Simulation summary

normal near-interface Si-Si bond with F introduced at the site in model 2 of the SiO2/Si(001) stack, Si side of interface 1, d = 1.9 Å; DFT (r2SCAN) (remark: one site in one model; the passivant doesn't stay bonded at the defect; the defect moves or rebonds away from this site; its rebonding leaves an atom further out short of a bond; not checked against measurements); binding energy with respect to the fluorine interstitial 7.2 Å deep in the silicon (positive when bound) for a Fermi level at the silicon conduction band edge 1.31 eV